Computed values

When the interstitial-substitutional B-Cl pair (Cl on the Cu site) in copper [Fm-3m] (108-site supercell) is calculated with RPBE on rescaled r2SCAN geometries (remark: not checked against measurements; the lone B has another site of nearly the same energy; only an order of magnitude, with no vibrational entropy), the equilibrium log₁₀[c_pair/(c_1 c_2)] in dilute solution at 100 °C (c_1 and c_2 for unpaired atoms, all concentrations per host atom) is 2.7 and the equilibrium log₁₀[c_pair/(c_1 c_2)] in dilute solution at 400 °C (c_1 and c_2 for unpaired atoms, all concentrations per host atom) is 2.0.
We ran DFT-r2SCAN on interstitial N paired with Mn substituting for Al in aluminum [Fm-3m] (108-site supercell) (remark: not checked against measurements; may not be converged with the k-mesh; only an order of magnitude, with no vibrational entropy) and found that its equilibrium log₁₀[c_pair/(c_1 c_2)] in dilute solution at 100 °C (c_1 and c_2 for unpaired atoms, all concentrations per host atom) is 1.8 and its equilibrium log₁₀[c_pair/(c_1 c_2)] in dilute solution at 400 °C (c_1 and c_2 for unpaired atoms, all concentrations per host atom) is 1.5.